DFT results

NbAs in I41md, (110) face, slab thickness = 3.6 Å | DFT (LDA) (remark: doubtful: it includes the strain energy of another functional's geometry) | surface energy σ 2.09 J/m²
MoGe2 in Pnma, (100) face, slab thickness = 6.3 Å | PET-OMat-S (machine-learned potential) | surface energy σ 1.45 J/m²
IrSn2 in Fm-3m, (110) face, slab thickness = 6.7 Å | DFT-PBEsol | surface energy σ 1.04 J/m²
LiBSe2 in P3m1, (11-20) surface, 8.8 Å film | PBE+D3(BJ) (remark: doubtful: it includes the strain energy of another functional's geometry) | surface energy σ -0.19 J/m²
LiTi2O4 in Imm2, (010) face, slab thickness = 10.0 Å | DFT-PBEsol | surface energy σ 0.75 J/m²
TiW5 in Cmmm, (010) face, slab thickness = 13.5 Å | DFT-PBEsol (remark: doubtful: it includes the strain energy of another functional's geometry) | surface energy σ 3.52 J/m²
TaNbC in P3m1, (11-20) surface, 6.3 Å film | DFT-PBE | surface energy σ 3.30 J/m²
KO4I in I41/a, (001) face, slab thickness = 13.0 Å | DFT-PBEsol (remark: doubtful: it includes the strain energy of another functional's geometry) | surface energy σ 0.16 J/m²
rock-salt ZrN in Fm-3m, (001) face, slab thickness = 9.2 Å | DFT (LDA) (remark: doubtful: it includes the strain energy of another functional's geometry) | surface energy σ 1.85 J/m²
chalcopyrite CuGaSe2, (110) face, slab thickness = 10.1 Å | PET-OMAD-S (machine-learned potential) | surface energy σ 0.38 J/m²
NbMo in Cmmm, (010) surface, 9.1 Å film | PET-OMAD-S (machine-learned potential) | surface energy σ 2.55 J/m²
CaAl2C2 in P2/m, (110) face, slab thickness = 10.0 Å | DFT-PBE | surface energy σ 0.43 J/m²
TlSbPBr in R3m, (11-20) face, slab thickness = 6.0 Å | PET-OMat-S (machine-learned potential) | surface energy σ 0.19 J/m²
AgCdIn in Fmmm, (110) face, slab thickness = 4.7 Å | DFT (LDA) | surface energy σ 0.78 J/m²
CSi7 in Cm, (010) surface, 5.4 Å film | PET-OMat-S (machine-learned potential) | surface energy σ 1.18 J/m²
YScN2 in P4/mmm, (110) surface, 11.8 Å film | DFT-PBE | surface energy σ 0.91 J/m²
scheelite HfGeO4, (001) face, slab thickness = 7.9 Å | DFT-PBE | surface energy σ 0.88 J/m²
Si2CGe in R3m, (11-20) face, slab thickness = 5.0 Å | DFT-PBE (remark: doubtful: it includes the strain energy of another functional's geometry) | surface energy σ 0.56 J/m²
B20 RuGe in P213, (001) face, slab thickness = 7.2 Å | SevenNet-0 (machine-learned potential) | surface energy σ 1.18 J/m²
PdCrSb2 in P-3m1, (10-10) surface, 10.6 Å film | DFT-PBEsol | surface energy σ 0.91 J/m²
Al2GaB3N3P3 in P31m, (10-10) face, slab thickness = 14.3 Å | DFT-r2SCAN (remark: doubtful: it includes the strain energy of another functional's geometry) | surface energy σ 1.39 J/m²
Ga2Al2GeO8 in C2/m, (001) surface, 15.2 Å film | WC (remark: doubtful: it includes the strain energy of another functional's geometry) | surface energy σ 1.75 J/m²
Ce2NiSi3 in P-6m2, (11-20) surface, 4.0 Å film | DFT-PBEsol | surface energy σ 1.63 J/m²
Cu3Al in Pmmn, (100) surface, 6.3 Å film | DFT-PBEsol | surface energy σ 1.55 J/m²